[a mean-field microkinetic model on RPBE//rev-vdW-DF2 (worse than guessing on published processes)] W thermal ALD on W(110) with WCl6 as the precursor and CH3CH2OH as the co-reactant, doses: 10 Pa for 2 s then 100 Pa for 10 s, with 5 s purges (remark: this model missed its lab check; no growth of W, with solid WCl2 favoured; that may be false, as this functional puts deposition too far uphill): net W growth per cycle (100 °C) = 0.00 atoms/nm², net W growth per cycle (200 °C) = 0.00 atoms/nm²